Computed values

orthorhombic BrCsH3K3 [Pmmm] by r²SCAN (remark: doubtful: the cell and its end members may not have kept one structure) → E_mix (ref. Cs4H3Br and K4H3Br, both Pmmm) 8.023 meV/atom